DFT results

We ran hybrid DFT (HSE06) on V_O near the a-La2O3/a-SiO2 interface (distance from interface 1 into the amorphous SiO2: 0.3 Å) (remark: one site in one model; this method missed its lab check) and found that its (+2/0) charge transition level above the VBM of amorphous La2O3 is 2.47 eV.